DFT results

formula; symmetry; case; functional; remark; result
Ru7Co; Fm-3m; -; r²SCAN; -; density of states within about 0.2 eV of the Fermi level 1.026 states/eV per atom
matlockite-type BaFI; P4/nmm; -; WC; without LO-TO splitting; highest zone-center phonon frequency 245 cm⁻¹
PdCoV6; Pm-3; -; PBEsol; -; density of states within about 0.2 eV of the Fermi level 1.283 states/eV per atom
FeMoO4 (iron(II) molybdate); Cmcm; on the lattice of CuMoO4; PBEsol+DMFT; -; "largest lasting moment of a d shell in the paramagnet 3.788 μB; largest instantaneous moment of a d shell 3.821 μB"
Ga2In2Au7; C2/m; -1% biaxial strain in the (001) plane; HSE06; -; volume 19.9 Å³ per atom
Eu2Cs2AsSb; P4mm; -; r²SCAN; doubtful: the gap is so narrow that the bands may be inverted; mean electron effective mass 1.11 electron masses
In2Cu5; Cccm; -; r²SCAN; -; density of states within about 0.4 eV of the Fermi level 0.304 states/eV per atom
TaZn2N3; C2/m; -; SevenNet-0 (machine-learned potential); -; formation energy -0.41 eV per atom
CuCaAsF; P4/nmm; -0.5% uniaxial strain along [100]; MS1; -; density of states within about 0.2 eV of the Fermi level 0.289 states/eV per atom
BiCoLa4Sb; Amm2; -1.5% uniaxial strain along [100]; HSE06; -; "density of states within about 0.2 eV of the Fermi level 0.515 states/eV per atom; energy relative to the unstrained cell 1.858 meV/atom; uniaxial stress, positive in tension -1.198 GPa"
Zr2Si2CGe3; Cmm2; -; SOGGA; -; density of states within about 0.2 eV of the Fermi level 0.433 states/eV per atom
Al5NiWTa; Pmm2; -; HSE06; -; formation energy -0.27 eV per atom